r2SCAN+rVV10 gives the etch step (*Si)(*SiH)2SiH + HF(g) → (*Si)(*SiH)2SiF + H2(g) (HF replacing H) on hydrogen-terminated silicon (110) with one Si-H bond per top-layer atom (1.25 nm² supercell) (remark: not checked against measurements) an adsorption energy before reaction (negative if bound) of -0.13 eV, a reaction energy (from the separated reactants to the separated products) of -1.01 eV, a reaction energy (from the separated reactants to the adsorbed products, before desorption) of -1.04 eV and a desorption energy of the gaseous product of 0.03 eV.
transition-state theory on optB88-vdW//r2SCAN+rVV10 predicts that the reaction aniline → C6H6N* + H* (by C-H scission) on bare (0001) face of cobalt (0.84 nm² supercell, gas pressure 10 Pa) (remark: r2SCAN+rVV10 missed its lab check on sticking probabilities; with estimated vibrations) has a log10 of the rate constant of the reaction from the adsorbed state in s⁻¹ (250 °C) of 5.1.